Within PBEsol ΔSCF on HSE06 geometries, a Ge atom (bonded to 4 Si at 2.39 to 2.54 Å; 2.3 Å from the defect's centre; 0.5 Å into the Si0.75Ge0.25 from the interface) at a Ge vacancy (charge -1; spin moment 1 μB; 2.1 Å into the Si0.75Ge0.25 from the interface) in a stack of SiO2/strained-Si0.75Ge0.25(001) (in-plane lattice constant of Si) (remark: atoms' shifts narrowly missed their lab check; one small model of the interface; the alloy is an ordered stand-in; the mean of any spin-split line) is found to have a Ge 2p core-level shift (CLS) from the mean binding energy inside the Si0.75Ge0.25 in the absence of the defect of -0.41 eV.

Within HSE06 ΔSCF on r2SCAN geometries, a pair made of a Ge-for-Y substitution and a Zr-for-Y substitution in cubic yttrium oxide (Ia-3, #206) (charge 0, on the Y site with 6 O at 2.28 Å and the Y site with 6 O at 2.25 to 2.33 Å, atom: Ge with 3 O at 2.00 to 2.06 Å, part of the defect) (remark: such values missed their lab check) is found to have a Ge 2p core-level binding energy shift relative to substitutional Ge on the Y site in charge state +1 of -1.57 eV.

Within HSE06 ΔSCF on r2SCAN geometries, a pair made of a Ge-for-Zr substitution and a Ge-for-Zr substitution in baddeleyite (zirconia) (charge -2, atom: Ge with 3 O at 1.93 to 2.03 Å, part of the defect) (remark: such values missed their lab check) is found to have a Ge 2p core-level binding energy shift relative to substitutional Ge on the Zr site in charge state 0 of -2.16 eV.

Within r2SCAN ΔSCF on HSE06 geometries, a Ge atom (bonded to 1 F at 1.75 Å, 1 Si at 2.45 Å and 2 Ge at 2.47 to 2.50 Å; bonded to the added F; 0.5 Å into the Si0.25Ge0.75 from the interface) at a Ge dangling bond (backed by two Ge and one Si) with added F (charge 0; 0.2 Å into the amorphous SiO2 from the interface) in a stack of SiO2 on relaxed Si0.25Ge0.75(001) (remark: atoms' shifts narrowly missed their lab check; one small model of the interface; the alloy is an ordered stand-in) is found to have a Ge 2p core-level shift (CLS) from the mean binding energy inside the Si0.25Ge0.75 in the absence of the defect of 0.80 eV.

Within HSE06 ΔSCF, a Ge atom (bonded to 3 Si at 2.38 to 2.44 Å; 2.1 Å from the defect's centre; 3.1 Å into the Si0.75Ge0.25 from the Si0.75Ge0.25/SiO2 interface at the channel's upper face) at a Si vacancy (charge -2; 1.7 Å into the Si0.75Ge0.25 from the Si0.75Ge0.25/SiO2 interface at the channel's upper face) in a stack of HfO2/SiO2 gate stack on Si0.75Ge0.25(001) biaxially strained to Si (remark: atoms' shifts narrowly missed their lab check; one small model of the interface; the alloy is an ordered stand-in; atoms move off their sites) is found to have an EB(Ge 2p, with defect) − EB(Ge 2p, same atom without defect) of -1.49 eV.

A pair made of a H interstitial and a H interstitial in alpha-quartz germanium dioxide (P3_121, #152) (charge 0, atom: Ge with 4 O at 1.74 to 1.75 Å, 3.4 Å from the defect) was studied in r2SCAN ΔSCF (remark: such values missed their lab check), where its Ge 2p core-level shift (CLS) referenced to the ideal bulk crystal equals -0.04 eV, its Ge 2p BE shift due to initial-state effects, relative to the perfect lattice equals -0.04 eV and its final-state contribution to the Ge 2p core-level shift relative to the perfect crystal equals 0.00 eV.